First-principles data

Formula  Space group  Theory  Remark  Formation enthalpy [eV atom⁻¹]
orthorhombic Sc8AsPS4  Amm2  PBEsol  -  -1.6
monoclinic Ag4Cu2AsPSe8  C2  PET-OMat-S+D3(BJ) (machine-learned potential)  -  0.0
monoclinic HfNbCoSi2  C2/m  HSE06  -  -0.7
tetragonal Cu3In  I4/mmm  PBEsol  -  0.0
ullmannite-type IrSbSe  -  vdW-DF-cx  doubtful: it includes the strain energy of another functional's geometry  -0.5
monoclinic Zn3Mo2O9  P21/m  LDA  doubtful: it includes the strain energy of another functional's geometry  -1.9
orthorhombic Mg5In  Amm2  r²SCAN  -  0.0
orthorhombic Hf4V4SiGe3  Amm2  PBEsol  doubtful: it relaxed to a cell whose proportions differ from the given one's by over 8%  -0.7
monoclinic K3Ag2AuAs2  C2/m  PBEsol+D3(BJ)  doubtful: it includes the strain energy of another functional's geometry  -0.3
monoclinic TiHfZrTaSe8  P2/m  rVV10  -  -1.1
monoclinic CsCuAs  C2/m  SevenNet-0 (machine-learned potential)  -  -0.3
VPt4Pd2  C2/m  PET-MAD-S 1.6 (machine-learned potential)  -  -0.3